First-principles data

orthorhombic Ce3Ni2Sn7 (space group Cmmm, #65) was studied in r2SCAN (remark: the magnetic order is undecided), where its largest atom-resolved magnetic moment equals 1.05 μ_B, its volume magnetization μ_0M equals 0.03 T and its unsigned degree of spin polarisation at E_F equals 14 %. Mn4Si7 (space group P-4c2) was studied in r2SCAN, where its largest atom-resolved magnetic moment equals 0.67 μ_B and its volume magnetization μ_0M equals 0.00 T. Within r2SCAN+rVV10, orthorhombic ScSiV (space group Pmmn, #59) is found to have a largest atom-resolved magnetic moment of 0.55 μ_B, a volume magnetization μ_0M of 0.00 T, an unsigned degree of spin polarisation at E_F of 0.00 % and a ferromagnetic stabilization energy relative to the lowest competing magnetic order of -4 meV per magnetic atom. Within r2SCANh, triclinic O48PSr24W7 (space group P-1, #2) (remark: the magnetic order is undecided) is found to have a largest atom-resolved magnetic moment of 0.23 μ_B and a volume magnetization μ_0M of 0.01 T. monoclinic Nb5Se8 (space group C2/m, #12) was studied in r2SCAN+rVV10, where its largest atom-resolved magnetic moment equals 0.88 μ_B, its volume magnetization μ_0M equals 0.00 T, its unsigned degree of spin polarisation at E_F equals 0.00 % and its ferromagnetic stabilization energy relative to the lowest competing magnetic order equals -74 meV per magnetic atom. tetragonal Al2CuV (space group P4/mmm, #123) was studied in r2SCAN+rVV10, where its largest atom-resolved magnetic moment equals 1.38 μ_B, its volume magnetization μ_0M equals 0.00 T and its unsigned degree of spin polarisation at E_F equals 0.00 %. Within r2SCAN, monoclinic Ca8Mn3N8 (space group C2/m, #12) is found to have a largest atom-resolved magnetic moment of 3.20 μ_B, a volume magnetization μ_0M of 0.04 T, an unsigned degree of spin polarisation at E_F of 99 % and a ferromagnetic stabilization energy relative to the lowest competing magnetic order of -18 meV per magnetic atom. Within r2SCAN, tetragonal TcTi3Zn2 (space group P4/mmm, #123) (remark: the magnetic order is undecided) is found to have a largest atom-resolved magnetic moment of 0.59 μ_B, a volume magnetization μ_0M of 0.07 T, an unsigned degree of spin polarisation at E_F of 33 % and a ferromagnetic stabilization energy relative to the lowest competing magnetic order of -1 meV per magnetic atom.